DFT results

crystal, symmetry, method, calculated band gap [eV]
Mg6Ga3Si2Ge, C2, hybrid DFT (HSE06), 0.0